First-principles data

crystal, case, functional, remark, result
the reaction NH2* → NH* + H* on Al-terminated Al3Ta(110), -, RPBE//rev-vdW-DF2, not checked against measurements, ΔE_rxn (species adsorbed separately) 0.56 eV
wurtzite AlN with Be on 16.7% of the cation sites and Hf on 16.7% of the cation sites, "stress-free, one quasi-random Al32Be8Hf8N48 cell", PBEsol, the same calculation in r2SCAN+rVV10 missed its lab check, kt2 (electromechanical coupling) 15.9 %